Computed values

crystal & system & theory & aluminum–chlorine distance for the bond that the reaction forms [Å] & MBO(Al–Cl) for the bond formed during the reaction \\
\hline
the reactant complex of the gas-phase ligand exchange PtCl2(CO)2 + Al(C2H5)3 → Pt(C2H5)Cl(CO)2 + Al(C2H5)2Cl & singlet & ωB97X-D3(BJ) & 2.51 & 0.36 \\